According to r2SCAN+rVV10 with dielectric-dependent hybrid r2SCAN band edges, CdTe(100) [F-43m] on a Te(10-10) [P3_121] substrate (remark: this method missed its lab check) has a hole barrier from CdTe into Te of -0.39 eV and an electron barrier from Te into CdTe of 0.98 eV. Measurements on the interface of Te with CdTe find a valence band offset of 0.87 eV (Te's edge is the higher, film, 2 nm Te on 2.4 um CdTe, XPS/UPS core-level).
At the HSE06 hybrid DFT level, AgInS2(110) [I-42d] on a Ge(110) [Fd-3m] substrate (remark: not checked against measurements) shows a hole barrier from AgInS2 into Ge of -1.40 eV and an electron barrier from Ge into AgInS2 of -0.65 eV.